Computed values

formula	case	theory	result
(111) face of bare copper	ordered monolayer of the carboxylic acid C12H24O2 (R-COOH → RCOO* + ½ H2, R = undecyl), 3.64 molecules per nm², 1 per cell	rev-vdW-DF2	tail gauche bond count 0 per cell; mean number of surface anchoring bonds 2 per molecule; average O–Cu bond length (molecule–surface) 2.00 Å
bare W(110)	ordered monolayer of the thiol C12H23F3S (R-SH → RS* + ½ H2, R = 12,12,12-trifluorododecyl), 3.54 molecules per nm², 1 per cell	rev-vdW-DF2	tail gauche bond count 0 per cell; mean number of surface anchoring bonds 4 per molecule; average S–W bond length (molecule–surface) 2.63 Å
pristine (-111) facet of monoclinic-phase HfO<sub>2</sub>	ordered monolayer of the carboxylic acid C13H23F3O2 (R-COOH → RCOO* + H*, R = 12,12,12-trifluorododecyl, H* on a surface anion), 4.58 molecules per nm², 2 per cell	rev-vdW-DF2	tail gauche bond count 0 per cell; mean number of surface anchoring bonds 1.5 per molecule; average O–Hf bond length (molecule–surface) 2.15 Å
bare Mo(110)	ordered monolayer of the phosphonic acid C12H24F3O3P (R-PO(OH)2 → RPO3H* + ½ H2, R = 12,12,12-trifluorododecyl), 4.77 molecules per nm², 1 per cell	rev-vdW-DF2	tail gauche bond count 0 per cell; mean number of surface anchoring bonds 3 per molecule; average O–Mo bond length (molecule–surface) 2.27 Å